{"formula": "GaRu2P(100) slab", "sg": "P21", "case": "9.5 Å thick film", "xc": "DFT (PBE)", "surface energy [J/m²]": 1.89}
{"formula": "B2 FeCo(110) slab", "case": "8.0 Å thick film", "xc": "WC", "remark": "doubtful: it includes the strain energy of another functional's geometry", "surface energy [J/m²]": 2.84}
{"formula": "beta-MgAgSb(100) slab", "sg": "P4/nmm", "case": "11.1 Å thick film", "xc": "DFT (PBE)", "surface energy [J/m²]": 0.45}
{"formula": "In2Ga", "sg": "I4/mmm", "case": "(001) surface, 6.3 Å film", "xc": "DFT (PBEsol)", "surface energy [J/m²]": 0.49}
{"formula": "silicon carbide(100) slab", "sg": "Ama2", "case": "4.3 Å thick film", "xc": "AM05", "remark": "doubtful: it includes the strain energy of another functional's geometry", "surface energy [J/m²]": 0.67, "experiment": "SiC (hexagonal, P63mc): mean surface energy = 3 J/m²"}
{"formula": "ScYN2(010) slab", "sg": "C2/m", "case": "8.3 Å thick film", "xc": "MACE-MPA-0 (machine-learned potential)", "surface energy [J/m²]": 2.23}
{"formula": "ordered Ge0.5Si0.5O2(110) slab", "sg": "C2221", "case": "5.1 Å thick film", "xc": "vdW-DF2", "remark": "doubtful: it includes the strain energy of another functional's geometry", "surface energy [J/m²]": 0.75}
{"formula": "Cu2PdSn", "sg": "P21/m", "case": "(010) surface, 6.6 Å film", "xc": "r2SCAN meta-GGA", "surface energy [J/m²]": 1.06}
{"formula": "NiRuGe2(110) slab", "sg": "P4/mmm", "case": "8.5 Å thick film", "xc": "r2SCAN meta-GGA", "remark": "doubtful: it includes the strain energy of another functional's geometry", "surface energy [J/m²]": 0.74}
{"formula": "MoSi3C4", "sg": "P3m1", "case": "(11-20) surface, 7.7 Å film", "xc": "r2SCAN meta-GGA", "remark": "doubtful: it includes the strain energy of another functional's geometry", "surface energy [J/m²]": 2.43}
{"formula": "In3As2Sb", "sg": "P3m1", "case": "(11-20) surface, 8.8 Å film", "xc": "DFT (PBEsol)", "surface energy [J/m²]": 0.46}
{"formula": "magnesium metasilicate(001) slab", "sg": "C2/m", "case": "22.2 Å thick film", "xc": "DFT (PBE)", "surface energy [J/m²]": 1.44}
{"formula": "rock-salt magnesium oxide(110) slab", "case": "16.4 Å thick film", "xc": "DFT (PBEsol)", "surface energy [J/m²]": 2.33, "experiment": "MgO (Fm-3m): mean surface energy = 1 J/m² (298 K, in vacuum or inert gas)"}
{"formula": "body-centered cubic niobium(110) slab", "case": "9.2 Å thick film", "xc": "DFT-LDA", "surface energy [J/m²]": 2.41, "experiment": "Nb (Im-3m): mean surface energy = 2.1 J/m² (high temperature, printed temperature unit doubtful)"}
{"formula": "C54 TiGe2", "sg": "Fddd", "case": "(100) surface, 6.3 Å film", "xc": "MACE-MPA-0 (machine-learned potential)", "surface energy [J/m²]": 1.47}
{"formula": "NbScSi2(010) slab", "sg": "Pmc21", "case": "5.2 Å thick film", "xc": "r2SCAN meta-GGA", "surface energy [J/m²]": 2.04}